Calculated properties

thermal ALD of CuAl on Al/Cu-terminated η2-CuAl(001) (axes b < c < a) from [CuCl]3, then Al(CH3)3, doses: 10 Pa for 2 s then 100 Pa for 10 s, with 5 s purges by a mean-field microkinetic model on rev-vdW-DF2 (worse than guessing on published processes) (remark: this model missed its lab check; growth may be false or begin too cold, as the functionals may put it too far downhill; growth from the precursor alone may be false; saturation is unsure, as dense layers rebuild the surface; growth, off the film's composition, with solid C favoured; the co-reactant alone keeps depositing its own metal) => net Al growth per cycle (400 °C) 3.5 atoms/nm², net Cu growth per cycle (400 °C) 0.22 atoms/nm²